GeZr in P63/mmc by HISS+SOC => density of states within about 0.2 eV of the Fermi level 0.264 states/eV per atom, mean Fermi velocity 5.895 10⁵ m/s
CaMnS2O8 in C2/m, on the lattice of CaCoS2O8 by DFT (PBEsol) (remark: without LO-TO splitting) => top optical phonon 1222 cm-1
Au2MgSiSe2Te2 in C2 by PET-OMAD-S+D3(BJ) (machine-learned potential) => energy of formation -0.23 eV/atom
SiSn in P63mc, +1% biaxial strain in the (0001) plane by HSE06 hybrid DFT => strain normal to the (0001) plane -0.398 %
Ag2Br4Pb in C2/m, (010) biaxial strain, ε = +0.75% by DFT (PBEsol) => volume 31.3 Å³/atom
Al4InN2P3 in R3m by SevenNet-l3i5 (machine-learned potential) => shear modulus (Hill average) 26.85 GPa, Young's modulus (Hill average) 73.11 GPa, elastic constant C11 123.9 GPa, elastic constant C12 86.81 GPa, elastic constant C13 49.88 GPa, elastic constant C33 170.3 GPa
Cu2HgZrSe2Te2 in Fmm2, +2% biaxial strain in the (100) plane, other dimensions held by PET-OMat-S (machine-learned potential) (remark: without LO-TO splitting) => top optical phonon 234 cm-1
AsSc2Se in P63/mmc by DFT (PBEsol) => elastic constant C33 165.9 GPa, elastic constant C44 77.66 GPa, Poisson's ratio (Hill average) 0.232, longitudinal speed of sound in a polycrystal 5.783 km/s, transverse speed of sound in a polycrystal 3.416 km/s, elastic Debye temperature 415.7 K